DFT results

* CsRbAuCl in F-43m, No. 216: PET-MAD-S 1.6+D3(BJ) (machine-learned potential) ΔHf -1.25 eV atom⁻¹
* Be3Mg3S5Te in P3m1, No. 156: SCAN+rVV10 ΔHf -1.25 eV atom⁻¹
* PbMg4Se5 in Imm2, No. 44: r²SCAN ΔHf -1.24 eV atom⁻¹
* OsPt4 in I4/m, No. 87: PBEsol ΔHf 0.06 eV atom⁻¹
* Ag2CdZn3Al2S8 in P1, No. 1: PBEsol ΔHf -0.77 eV atom⁻¹
* FrK2I2Br in Cm, No. 8: rSCAN (remark: doubtful: it includes the strain energy of another functional's geometry) ΔHf -1.84 eV atom⁻¹
* AlP in P-6m2, No. 187: r2SCAN+D3(BJ) ΔHf -0.15 eV atom⁻¹ [measured: AlP (F-43m): formation enthalpy -39.8 kcal/mol (298 K)]
* CrCu3 in Fm-3m, No. 225: PBEsol (remark: not the ground state) ΔHf 0.30 eV atom⁻¹
* LaSnSbO6 in P312, No. 149: PBEsol ΔHf -2.19 eV atom⁻¹
* LaLuScAg3 in I4/mmm: LDA (remark: doubtful: it includes the strain energy of another functional's geometry) ΔHf -0.26 eV atom⁻¹
* Pd8B3C in P422, No. 89: r²SCAN ΔHf 0.15 eV atom⁻¹
* InAlPAs in P-4m2, No. 115: LDA ΔHf -0.36 eV atom⁻¹